DFT results

At the DFT (PBE) level, BaAlSiH [P3m1] shows a wavenumber of the lowest-lying optical phonon at the Brillouin zone centre (negative if imaginary) of 136.5 cm^-1.